Simulation summary

crystal, system, method, remark, oxygen-17 quadrupolar coupling C_Q [MHz]
amorphous InGaZnO4 of low density (5.53 g/cm³), "O atom (bonded to 1 In, 1 Ga and 1 Zn; to 1 In, 1 Ga and 2 Zn without the defect; 2.74 Å from the defect) at an O vacancy holding one H (charge +1; as H on metal; the missing O was bonded to 3 In and 1 Zn; nearest metals In at 1.8 Å, In at 2.5 Å, In at 2.8 Å, In at 2.9 Å and Zn at 3.0 Å)", HSE06 on r2SCAN geometries, "such values missed their lab check; a learned potential made the glass; the sign means little, as η is near 1", 4.46